First-principles data

compound & symmetry & method & result \\
\hline
Y2Mn3Si5 & No. 8 & r²SCAN & per-atom electron population of the occupied Y(4d) states 2.3; band center ε_4d − EF of occupied Y states -2.95 eV; per-atom electron population of the occupied Mn(3d) states 6.0; band center ε_3d − EF of occupied Mn states -2.21 eV; per-atom electron population of the occupied Si(3p) states 2.9; band center ε_3p − EF of occupied Si states -3.74 eV \\
RbNa2PuF6 & No. 146 & r2SCAN+U & per-atom electron population of the occupied F(2p) states 5.7; fluorine 2p band centre (filled states only, valence band top at zero) -4.81 eV \\